Calculations on a Se dopant on a Br site in CdI2-type magnesium dibromide (under -0.5% of biaxial strain in the (0001) plane, 1 in 18) with PBE+D3(BJ) yield a net spin moment of the cell of 0.999 μB and a largest spin moment on one atom of 0.452 μB.
With WC, we obtain for a film, in (111) orientation, of AgAl3 (about 9 Å thick) (remark: doubtful) a density of states within about 0.2 eV of the Fermi level of 0.358 states/eV per atom.
Calculations on SnGeSi2O8 (P3) with hybrid DFT (HSE06) (remark: doubtful: it includes the strain energy of another functional's geometry) yield an energy of mixing from GeSiO4 and SnSiO4 in the P321 structure of -7.917 meV/atom.
Calculations on a neutral vacancy on the Ge sublattice (site 1 of 2) in ScGe2NbO8 (I-4) (24-atom cell) with PBE0 yield a calculated gap between filled and empty levels of 2.775 eV, a net spin moment of the cell of 4 μB and a largest spin moment on one atom of 0.723 μB.
Calculations on the (110) ordered PbS0.25Se0.75 surface (P4/mmm) (6.0 Å film) with hybrid DFT (HSE06) yield a calculated smallest direct gap of 1.896 eV.
With DFT-PBE, we obtain for the (11-20) δ-tungsten mononitride surface (4.3 Å film) a mean distance to the nearest neighbour of 2.110 Å, a distance between the film's outermost nuclei of 2.701 Å and a shortest distance between two atoms of 2.084 Å.
With DFT (r2SCAN), we obtain for a Nb dopant on a W site in WRuO5 (Pmma) (1 in 4) a density of states within about 0.4 eV of the Fermi level of 0.182 states/eV per atom.
With DFT-PBEsol, we obtain for a B dopant on a C site (site 1 of 5) in 15R-carborundum (1 in 20) a lattice constant a of 3.086 Å, a lattice constant c of 38.06 Å, a mean distance from the doped site to its 4 nearest neighbours of 1.947 Å and a change in volume per atom of 1.087 %.
With PW91, we obtain for HfYC4 (Pmmm) (remark: doubtful: it includes the strain energy of another functional's geometry) a formation energy of 0.23 eV per atom.
With DFT-PBE, we obtain for the (11-20) CuRu3 surface (P-6m2) (6.8 Å film) a density of states within about 0.2 eV of the Fermi level of 1.187 states/eV per atom.
With DFT-PBEsol, we obtain for an In dopant on a Ge site in ordered Ge0.5Si0.5O2 (C222_1) (1 in 4) a substitution energy of 3.52 eV.
Calculations on SnPbSTe (R3m) with PW91 (remark: doubtful: it includes the strain energy of another functional's geometry) yield a formation energy of -0.40 eV per atom.
With rev-vdW-DF2, we obtain for the (10-10) surface of PdTe2 (P-3m1) (14.2 Å film) a work function of 5.00 eV.
Calculations on a nanosheet of carbon with DFT-PBE yield a lattice constant a of 2.468 Å and a height between the outermost atoms of 0.000 Å.
With DFT-PBE, we obtain for the (001) CrB-type nickel monoboride surface (8.9 Å film) a work function of 5.17 eV.
Calculations on Zr4C3N (Pm-3m) with DFT-PBE (remark: doubtful: it includes the strain energy of another functional's geometry) yield an energy of mixing from ZrN and ZrC in the Fm-3m structure of -42.73 meV/atom.